Computed values

compound & space group & case & method & remark & result \\
\hline
CoO$_{6}$PbRu & P312 & [0001] axis strained by -2.25%, remaining dimensions unchanged & PBEsol+DMFT & - & computed E$_{gap}$ 0.0 eV \\
BiGaHf$_{2}$Pt$_{2}$ & P-4m2 & - & r²SCAN & - & cell length a 4.461 angstrom; lattice parameter c 6.301 angstrom; calculated density 13.59 g/cm³; mean nearest-neighbour distance 2.718 angstrom \\
AlCl6Fr2K & Fm-3m & - & r²SCAN & - & strong optical absorption onset E$_{onset}$ at 10 μm⁻¹ 6.723 eV; R at 589 nm 7.082 %; index of refraction n for 589 nm light 1.725; imaginary part of the refractive index at 589 nm 0.000; index of refraction n for 193 nm light 2.088; imaginary part of the refractive index at 193 nm 0.102 \\
Cu$_{3}$NaS$_{2}$ & R-3m & - & HSE06 & doubtful & computed lowest direct band-gap energy E$_{dir}$ 0.884 eV \\
CoIn$_{3}$ & P4$_{2}$/mnm & [110] axis strained uniaxially by +2.25% & PBEsol & doubtful: the average over energy may be far from the value at the Fermi level itself, and can even change the other way & density of states within about 0.4 eV of the Fermi energy 0.442 states/eV per atom \\
Nb$_{3}$P$_{2}$ & P4/mbm & - & OFR2 & - & cell volume per atom 15 Å^3/atom \\
CuLiO$_{4}$Sr$_{2}$ & P4/mmm & with the lattice vectors of LiSr$_{2}$AgO$_{4}$ & PBEsol & - & mean nearest-neighbour distance 2.102 angstrom; Cu-site bond length averaged over the 4 nearest neighbours 1.887 angstrom \\
Al$_{5}$PdY & P4/mmm & - & PBEsol & - & elastic constant C$_{33}$ 195.8 GPa; elastic constant C$_{44}$ 59.07 GPa; Poisson's ratio (Hill) 0.227; speed of sound (longitudinal, polycrystalline) 6.446 km s⁻¹; polycrystalline transverse sound velocity 3.829 km s⁻¹; θ$_{D}$ from elastic constants 481.9 K \\
CrNTi & P4/nmm & - & PBEsol+DMFT & - & highest long-lived on-site d-electron moment in the paramagnetic (PM) phase 0.238 Bohr magnetons; largest unscreened (instantaneous) d-shell local moment 1.952 Bohr magnetons; quasiparticle mass renormalization 1.290 \\
InNi$_{2}$Y & P6$_{3}$/mmc & - & PBEsol & - & formation enthalpy -0.4 eV/atom \\
Co$_{5}$Ta$_{4}$V & P4/mmm & - & MACE-MPA-0 (machine-learned potential) & - & G$_{Hill}$ 46.71 GPa; Hill Young's modulus E$_{H}$ 129.9 GPa; elastic constant C$_{11}$ 239.6 GPa; elastic constant C$_{12}$ 163.0 GPa; elastic constant C$_{13}$ 179.2 GPa; elastic constant C$_{33}$ 260.1 GPa \\
CuNbO3 & C2/m & +1% uniaxial strain along [001] & PET-MAD-S 1.6 (machine-learned potential) & - & E$_{strain}$ 0.320 meV atom⁻¹; uniaxial normal stress (compression negative) 0.750 GPa \\